| Compound | Space group | System | Theory | Remark | nH(295 K) from the magnitude of the mean Hall coefficient [×10²² cm⁻³] | 295 K Hall mobility per nm of MFP [cm²/(V s)] |
|---|---|---|---|---|---|---|
| Zr5Sn4 | P63/mcm | after r2SCAN structural relaxation | r2SCAN + Boltzmann transport with a constant mean free path | this method missed its lab check; the bands' parts of the mean Hall coefficient nearly cancel, so unequal scattering could change even its sign; so anisotropic that a polycrystal's value can lie far from the mean | 1.80 | 1.47 |